First-principles data

Ti(OiPr)4 adsorbed on Si0.5Ge0.5(100)-(2×1), with one H on each dimer atom, adsorbed without dissociation, 0.41/nm² / rev-vdW-DF2//r2SCAN+rVV10 (remark: not checked against measurements; one random arrangement of the alloy) / adsorption energy, defined as E(adsorbate/surface) − E(surface) − E(free adsorbate): -0.72 eV
OH-terminated α-cristobalite SiO2(101), 4.9 single SiOH/nm², reaction Hf-O-H* + ZnEt2 → Hf-O-ZnEt* + C2H6 (next cycle's ligand exchange; following O-H* + HfCl4 → O-HfCl3* + HCl and then O-HfCl3* + H2O → O-HfCl2(OH)* + HCl and then O-HfCl2(OH)* + H2O → O-HfCl(OH)2* + HCl and then O-HfCl(OH)2* + H2O → O-Hf(OH)3* + HCl; the grafted Hf is bonded to one O and one OH of the surface), 1.63 nm² surface cell / r2SCAN+rVV10 / Bader charge of the reacting O atom at the transition state: -1.27 e / Bader charge of the reacting H atom at the transition state: 0.42 e / Bader charge of the reacting Zn atom at the transition state: 0.96 e / Bader charge of the reacting C atom at the transition state: -0.38 e
F atom loss from gaseous FeF(CO)4 to form Fe(CO)4 / r2SCAN-D4//ωB97X-D3(BJ) (remark: not checked against measurements; a ground state's spin is unsure) / bond strength (BDE, 0 K): 3.76 eV
isolated neutral Ge–Ge diatomic system, lowest state found, E_int/Vnn, with Vnn the nuclear repulsion energy / scalar-relativistic r2SCAN (remark: not checked against measurements) / screening function at r = 1.2 Å: 0.00317 / screening function at r = 1.3 Å: 0.00212 / screening function at r = 1.4 Å: 0.00138 / screening function at r = 1.5 Å: 0.000837 / screening function at r = 1.6 Å: 0.000449 / screening function at r = 1.8 Å: -2.43e-05
the gas-phase reaction YCp2(NCO) → YCp2 + NCO / a collision-limit estimate on ωB97M(2)//PBE0-D3(BJ) (remark: not checked against measurements) / log10 of an upper bound on the high-pressure rate constant in s⁻¹ at 200 °C: -40.4 / log10 of an upper bound on the high-pressure rate constant in s⁻¹ at 300 °C: -30.2 / log10 of an upper bound on the high-pressure rate constant in s⁻¹ at 400 °C: -23.0
isolated system of one neutral cesium atom and one neutral rhenium atom, lowest-energy spin-unrestricted solution found / scalar-relativistic r2SCAN / expectation value of S² at a separation of 0.4 Å: 0.00 / expectation value of S² at a separation of 0.45 Å: 0.00 / expectation value of S² at a separation of 0.5 Å: 0.00 / expectation value of S² at a separation of 0.6 Å: 2.02 / expectation value of S² at a separation of 0.7 Å: 3.04 / expectation value of S² at a separation of 0.8 Å: 0.00
clean monoclinic HfO2(-111) surface, surface Hf atom (bonded to 6 O, and to Cl of the adsorbate; 1.4 Å below the adsorbate-free surface's top heavy atom; one of 3 alike) beside the adsorbed product of the step HfCl4 → HfCl3* + Cl*, θ = 0.76 nm⁻² / HSE06 ΔSCF on r2SCAN+rVV10 geometries (remark: its lab check passed, but had no case like this; its calibration, in a metal, may not carry over; the product may have lower forms; less sure for a transition metal in a compound) / Hf 4f7/2 core-level binding energy (CLBE, from the surface's pre-adsorption vacuum level, aligned to one measured peak): 21.64 eV
aqueous [Ca(C6H5O7)(H2O)5]⁻, dodecahedral, singlet, ligand bound by 1 alcohol OH and 2 carboxyl O, protonated at coordinated alcohol O; ligand, in any protonation state: citrate / ωB97M-V/SMD//B3LYP-D4 with no outer waters / partial charge on Ca from IAO population analysis: 1.75 e / intrinsic atomic orbital charge on the citrate ligand: -2.78 e / average intrinsic atomic orbital (IAO) charge per coordinated water molecule: 0.01 e / IAO charge on the most positive H: 0.424 e
low-density a-InGaZnO4 model with ρ = 4.75 g·cm⁻³, O atom (bonded to 2 In and 1 Ga; 3.97 Å from the defect) at interstitial H (charge -1; as a hydroxyl; nearest metals Zn at 2.4 Å, In at 2.7 Å, Ga at 3.0 Å, Zn at 3.4 Å and Zn at 4.0 Å) / LAK on r2SCAN geometries (remark: such values missed their lab check; a learned potential made the glass; metals trap two of the electrons, and in HSE06 such forms are almost never as stable as charge +1; includes a lasting rearrangement of the glass) / oxygen-17 quadrupolar coupling C_Q: 3.60 MHz
Mg3Ir [P63/mmc], r2SCAN structure / PBEsol + Boltzmann transport with a constant mean free path (remark: not checked against measurements) / Δρ⊥/ρ0 (orbital, averaged over three axes, Bλ = 100 T·nm): 1.1 % / Δρ⊥/ρ0 (orbital, averaged over three axes, Bλ = 1000 T·nm): 29 % / longitudinal orbital magnetoresistance Δρ/ρ at Bℓ = 100 T nm, averaged over three axes: 0.74 % / longitudinal orbital magnetoresistance Δρ/ρ at Bℓ = 1000 T nm, averaged over three axes: 14 %
NH3(a) + Br(a) → NH2(a) + HBr(a) step on a β-Mo2N(001) slab with both Mo and N in the terminating layer / harmonic transition-state theory on rev-vdW-DF2 (remark: this method missed its lab check on barriers; the program warned about an electronic state) / log10(kf/s⁻¹) at 200 °C, per site at unit coverages: -8.1 / log10(kf/s⁻¹) at 300 °C, per site at unit coverages: -4.7 / log10(kf/s⁻¹) at 400 °C, per site at unit coverages: -2.2
gas-phase dissociative ionization e⁻ + BMe(OMe) → B(OMe)⁺ + CH3 + 2 e⁻ / PBE0-D3(BJ)//ωB97X-D3(BJ) (remark: not checked against measurements) / thermodynamic threshold energy at 0 K: 11.43 eV